Simulation summary

r2SCAN+rVV10 predicts that the reaction Cl* → Cl(g) (desorption of a radical) at a surface Ga atom on otherwise H-terminated GaN(0001) (H on three top atoms in four, a neighbouring Ga bears H, 1.05 nm² cell) has a length of the Ga-Cl bond before it breaks of 2.17 Å.